Calculations on the (10-14) surface of PbBi4Te7 [P-3m1] with r2SCAN+rVV10 yield a surface energy of 0.4 J/m2. Calculations on the (111) face of AlAu3Cu4 [P4/mmm, tetragonal] with DFT (r2SCAN) yield a surface energy of 1.3 J/m2. Calculations on the (112) surface of CoSi4 [I4/mmm] (no spin) with DFT (r2SCAN) yield a surface energy of 1.3 J/m2. Calculations on the (102) face of CuHf4Ru [P4/mmm, tetragonal] with DFT (r2SCAN) yield a surface energy of 2.1 J/m2. With DFT (r2SCAN), we obtain for the (111) surface of FeGeSi30 [P1] (no spin) (remark: may be polar) a surface energy of 1.5 J/m2. Calculations on the (110) face of CCo2GeY [Cmcm, orthorhombic] with DFT (r2SCAN) yield a surface energy of 2.1 J/m2. Calculations on the (105) face of As16HgSn8Zn7 [I-4, tetragonal] with DFT (r2SCAN) yield a surface energy of 0.7 J/m2. With r2SCAN+rVV10, we obtain for the (11-2) face of Al2Ge2O7 [C2/c, monoclinic] a surface energy of 1.6 J/m2. Calculations on the (1-10) face of Ga15Ge4MoSb8Te4 [P1, triclinic] with r2SCAN+rVV10 (remark: may be polar) yield a surface energy of 0.7 J/m2. Calculations on the (10-4) face of Ac2O6Os [P2_1/c, monoclinic] with r2SCAN+rVV10 yield a surface energy of 1.0 J/m2. With r2SCAN+rVV10, we obtain for the (211) face of ErFeRu [Imma, orthorhombic] a surface energy of 2.2 J/m2. Calculations on the (10-1) face of BaTl8 [I4/mmm, tetragonal] with r2SCAN+rVV10 yield a surface energy of 0.5 J/m2. With DFT (r2SCAN), we obtain for the (103) face of CuLaPdSi2 [I-4m2, tetragonal] a surface energy of 1.2 J/m2. Calculations on the (10-1) surface of CuMn2O5 [C2/c] with r2SCAN+U (remark: perhaps lowered by a distortion) yield a surface energy of 1.3 J/m2. Calculations on the (110) surface of half-Heusler YNiBi [F-43m] (no spin) with DFT (r2SCAN) yield a surface energy of 1.2 J/m2. Calculations on the (110) surface of Na2SnSe3 [P21/c] with DFT (r2SCAN) yield a surface energy of 0.2 J/m2.